formula	symmetry	case	functional	density of states within about 0.4 eV of the Fermi energy [states/eV per atom]
Mg3Y3AgCuZn	P-6	-	PBEsol	0.845
Sr2ScPd7P3	I-4m2	neutral P vacancy (4-fold site), 26-atom cell	r2SCAN	0.407